At the rev-vdW-DF2 level, the reaction Zr(N(CH3)2)* + H* → Zr* + HN(CH3)2* on Si-terminated ZrSi2(021) (axes c < a < b) shows a breaking Zr-N bond distance at the TS of 4.34 Å, a length of the forming N-H bond in the transition state of 1.57 Å, a transition-state imaginary-mode wavenumber with immobile slab atoms, sign dropped of 1014 cm-1, a net adsorbate charge at the transition state from Bader analysis of 0.25 e and a ZPE correction to Ea,fwd of -0.06 eV.